Computed values

Within r²SCAN+U, PbNiO3 (P63/mmc) is found to have a density of 8.54 g/cm³ and an energy above competing phases of 225 meV/atom.
Within r²SCAN, KTiW3Si8N16 (Amm2) is found to have a calculated band gap of 0.00 eV.